DFT results

## alpha-cristobalite SiO₂ (101) surface carrying 4.9 × 10¹⁴ single silanols/cm², band of the Si-O stretch of O bonded to Hf and Si (mixed with the Hf-O stretch of O bonded to Hf and Si; one mode per cell) at the reacting site before the step O-HfCl3* + O → O-HfOCl2* + Cl (earlier: HfCl4 binds at O-H and loses Cl as HCl), 1.6 nm² cell
rev-vdW-DF2 results
remark: not checked against measurements
infrared intensity (per cell, field normal to the surface): 360 km/mol

## Al(CH₂CHCH₂)I₂ on Al-terminated Ni₂Al₃(101̄1)
r²SCAN+rVV10//rev-vdW-DF2 results
remark: the same calculation in rev-vdW-DF2 missed its lab check on binding energies
harmonic free energy of adsorption at 10 Pa (200 °C): -1.86 eV
harmonic free energy of adsorption at 10 Pa (300 °C): -1.54 eV
harmonic free energy of adsorption at 10 Pa (400 °C): -1.22 eV